First-principles data

| Formula | Space group | System | Theory | Surface energy [J/m²] |
|---|---|---|---|---|
| hexagonal La3AgGeS7 (11-20) surface | #173 | top layer La, then S | r²SCAN | 0.81 |
| trigonal Fe5Ge (10-10) surface | #164 | top layer 2 Fe, then FeGe | r²SCAN | 2.33 |
| orthorhombic Bi(HSeO3)(SeO3) | #36 | (0 1 0) face, top layer O, then H | r2SCAN+rVV10 | 0.34 |
| hexagonal ScS (10-11) surface | #194 | top layer half a plane of S, then S and Sc | r²SCAN | 1.06 |
| orthorhombic perovskite ScAlO3 (0 0 1) surface | - | top layer 2 O, then O | r²SCAN | 1.93 |
| tetragonal MnCu3 (1 0 1) surface | #139 | top layer half a plane of Cu, then Cu and Mn | r²SCAN | 1.94 |
| CsSO3F | P21/c | (001) surface, ending in OF over 2 O | r²SCAN | 0.11 |
| orthorhombic Y3SbTe2 (0 1 1) surface | #71 | top layer half a plane of Y, then Te, Y and Sb | r2SCAN+rVV10 | 1.01 |